First-principles data

r2SCAN gives a Ga atom (with a share of the trapped electrons; neighbours O at 1.85, 1.87 and 2.02 Å; nearest metal Ga at 2.55 Å; 1.7 Å from the defect) at an O vacancy (charge 0; the missing O was bonded to 2 Ga and 1 Zn; nearest metals Ga at 1.5 Å, Ga at 1.7 Å, Ga at 3.5 Å, Ga at 3.6 Å and Zn at 3.6 Å) in Ga-Zn-O in the amorphous phase (Ga:Zn at. ratio 1:1) (remark: such values missed their lab check; a learned potential made the glass; includes a lasting rearrangement of the glass) a quadrupole interaction constant C_Q of the ⁷¹Ga nucleus of 19.9 MHz and a quadrupole asymmetry parameter η of 0.52.
LAK on r²SCAN geometries predicts that a Ga atom (neighbours O at 1.82, 1.86 and 1.87 Å; H at 1.59 Å; nearest metal Zn at 3.11 Å; 1.59 Å from the defect) at interstitial H (charge -1; as H on metal; nearest metals Ga at 1.6 Å, Zn at 1.8 Å, Ga at 2.8 Å, Ga at 2.9 Å and In at 3.1 Å) in amorphous mixed oxide of indium, gallium and zinc in the atomic proportions 1:4:1 (remark: such values missed their lab check; a learned potential made the glass; usually not the lowest form at this charge; includes a lasting rearrangement of the glass) has a quadrupole interaction constant C_Q of the ⁷¹Ga nucleus of -12.5 MHz and a quadrupole asymmetry parameter η of 0.47.
r2SCAN gives a Ga atom (bonded to 4 O; 2.70 Å from the defect) at an O vacancy with one H 2.9 Å away (charge -1; as H on metal; the missing O was bonded to 3 Ga; the metals nearest to the vacant site are Ga at 1.6 Å, Ga at 1.6 Å, Ga at 2.1 Å, Ga at 3.4 Å and Ga at 3.4 Å) in Ga-Zn-O in the amorphous phase (Ga:Zn at. ratio 5:1) (remark: such values missed their lab check; a learned potential made the glass; metals trap two of the electrons; the sign means little, as η is near 1) a quadrupole interaction constant C_Q of the ⁷¹Ga nucleus of -28.3 MHz and a quadrupole asymmetry parameter η of 0.92.
HSE06 on r²SCAN geometries gives a Ga atom (bonded to 5 O; to 4 O without the defect; 2.84 Å from the defect) at an O vacancy (charge 0; the missing O was bonded to 3 Ga; nearest metals Ga at 1.4 Å, Ga at 1.5 Å, Ga at 2.8 Å, Ga at 3.2 Å and Ga at 3.3 Å) in amorphous Ga2O3 (remark: such values missed their lab check; a learned potential made the glass) a quadrupole interaction constant C_Q of the ⁷¹Ga nucleus of 19.8 MHz.
LAK on r²SCAN geometries gives a Ga atom (bonded to 4 O; 3.84 Å from the defect) at an O vacancy holding one H (charge +1; as H on metal; the missing O was bonded to 1 In and 2 Ga; nearest metals Ga at 1.8 Å, In at 2.3 Å, Ga at 3.0 Å, Ga at 3.6 Å and Ga at 3.7 Å) in amorphous In-Ga oxide (In:Ga = 1:5) (remark: such values missed their lab check; a learned potential made the glass; includes a lasting rearrangement of the glass; the sign means little, as η is near 1) a quadrupole interaction constant C_Q of the ⁷¹Ga nucleus of -19.3 MHz.
r2SCAN gives a Ga atom (bonded to 6 O; 3.73 Å from the defect) at an O vacancy holding one H (charge +1; as H on metal; the missing O was bonded to 2 In and 1 Ga; nearest metals Ga at 1.9 Å, In at 2.7 Å, Ga at 3.0 Å, Ga at 3.2 Å and In at 3.2 Å) in In-Ga-O in the amorphous phase (In:Ga at. ratio 1:2) (remark: such values missed their lab check; a learned potential made the glass) a quadrupole interaction constant C_Q of the ⁷¹Ga nucleus of 15.3 MHz and a quadrupole asymmetry parameter η of 0.19.
r2SCAN gives a Ga atom (bonded to 4 O at 1.85 to 1.91 Å) in amorphous In-Ga-Zn oxide (In:Ga:Zn = 1:3:6) (defect-free, quenched sample 5) (remark: such values missed their lab check; a learned potential made the glass) a quadrupole interaction constant C_Q of the ⁷¹Ga nucleus of 14.4 MHz and a quadrupole asymmetry parameter η of 0.81.
LAK on r²SCAN geometries gives a Ga atom (bonded to 5 O; 3.62 Å from the defect) at an O vacancy holding one H (charge +1; as H on metal; the missing O was bonded to 3 In; nearest metals In at 2.1 Å, In at 2.3 Å, In at 2.5 Å, In at 3.1 Å and In at 3.2 Å) in amorphous mixed oxide of indium, gallium and zinc in the atomic proportions 4:1:1 (remark: such values missed their lab check; a learned potential made the glass) a quadrupole interaction constant C_Q of the ⁷¹Ga nucleus of -15.3 MHz.
HSE06 on r²SCAN geometries gives a Ga atom (bonded to 4 O; 3.35 Å from the defect) at interstitial H (charge -1; as H on metal; nearest metals Zn at 1.6 Å, Zn at 1.7 Å, Ga at 3.3 Å, Zn at 3.4 Å and Zn at 3.5 Å) in amorphous Ga-Zn oxide (Ga:Zn = 1:5) (remark: such values missed their lab check; a learned potential made the glass; usually not the lowest form at this charge; includes a lasting rearrangement of the glass) a quadrupole interaction constant C_Q of the ⁷¹Ga nucleus of 7.0 MHz.
r2SCAN predicts that a Ga atom (bonded to 5 O at 1.88 to 2.06 Å) in amorphous mixed oxide of indium, gallium and zinc in the atomic proportions 3:1:1 (pristine, quenched model 5) (remark: such values missed their lab check; a learned potential made the glass) has a quadrupole interaction constant C_Q of the ⁷¹Ga nucleus of -12.5 MHz and a quadrupole asymmetry parameter η of 0.53.
r2SCAN predicts that a Ga atom (bonded to 4 O; 3.19 Å from the defect) at an O vacancy holding one H (charge +1; as H on metal; the missing O was bonded to 2 Ga and 1 Zn; nearest metals Ga at 1.9 Å, Zn at 2.0 Å, Ga at 2.5 Å, Ga at 2.5 Å and Zn at 3.5 Å) in Ga-Zn-O in the amorphous phase (Ga:Zn at. ratio 2:1) (remark: such values missed their lab check; a learned potential made the glass; includes a lasting rearrangement of the glass) has a quadrupole interaction constant C_Q of the ⁷¹Ga nucleus of 18.4 MHz and a quadrupole asymmetry parameter η of 0.29.
r2SCAN predicts that a Ga atom (bonded to 4 O at 1.82 to 1.86 Å) (the 2nd highest in coupling of 3 such) in amorphous mixed oxide of indium, gallium and zinc in the atomic proportions 1:1:2 (pristine, quenched model 7) (remark: such values missed their lab check; a learned potential made the glass) has a quadrupole interaction constant C_Q of the ⁷¹Ga nucleus of -9.9 MHz and a quadrupole asymmetry parameter η of 0.68.
r2SCAN gives a Ga atom (bonded to 5 O at 1.85 to 2.07 Å) in amorphous In-Ga-Zn oxide (In:Ga:Zn = 3:2:1) (defect-free, quenched sample 5) (remark: such values missed their lab check; a learned potential made the glass) a quadrupole interaction constant C_Q of the ⁷¹Ga nucleus of 20.1 MHz and a quadrupole asymmetry parameter η of 0.69.
r2SCAN predicts that a Ga atom (bonded to 4 O; 2.72 Å from the defect) at an O vacancy (charge +2; the missing O was bonded to 1 In and 2 Zn; nearest metals Zn at 2.0 Å, In at 2.2 Å, Zn at 2.4 Å, Ga at 2.7 Å and Ga at 2.7 Å) in amorphous InGaZnO4 (remark: such values missed their lab check; a learned potential made the glass; the sign means little, as η is near 1) has a quadrupole interaction constant C_Q of the ⁷¹Ga nucleus of 14.9 MHz and a quadrupole asymmetry parameter η of 0.92.
r2SCAN predicts that a Ga atom (bonded to 4 O; 3.28 Å from the defect) at an O vacancy (charge +2; the missing O was bonded to 2 Ga and 1 Zn; nearest metals Ga at 1.9 Å, Zn at 2.6 Å, Ga at 2.6 Å, Ga at 3.3 Å and Zn at 3.4 Å) in amorphous mixed oxide of indium, gallium and zinc in the atomic proportions 1:3:2 (remark: such values missed their lab check; a learned potential made the glass) has a quadrupole interaction constant C_Q of the ⁷¹Ga nucleus of -18.1 MHz and a quadrupole asymmetry parameter η of 0.24.
HSE06 on r²SCAN geometries gives a Ga atom (bonded to 4 O; 3.78 Å from the defect) at interstitial H (charge +1; as a hydroxyl; nearest metals Ga at 2.4 Å, Ga at 2.4 Å, Zn at 2.6 Å, Zn at 2.7 Å and In at 2.8 Å) in amorphous mixed oxide of indium, gallium and zinc in the atomic proportions 1:2:1 (remark: such values missed their lab check; a learned potential made the glass) a quadrupole interaction constant C_Q of the ⁷¹Ga nucleus of 12.5 MHz.